Calculated properties

compound  symmetry  theory  result
tetragonal TlInTe2  I4/mcm  HSE06 + spin-orbit coupling  intrinsic S at 600 K -154 uV/K; intrinsic S at 900 K -144 uV/K
In2Te3  I41md  HSE06 + spin-orbit coupling  intrinsic S at 900 K -103 uV/K
BaAsS2  P21/c  r²SCAN + spin-orbit coupling  intrinsic Seebeck coefficient along the direction of highest electrical conductivity at 900 K -46 uV/K; intrinsic thermopower along the second most conductive direction at 900 K -636 uV/K; undoped Seebeck coefficient along the third-best conducting direction at 900 K -637 uV/K
ZnGeSe2  P3m1  HSE06 + spin-orbit coupling  intrinsic S at 900 K -312 uV/K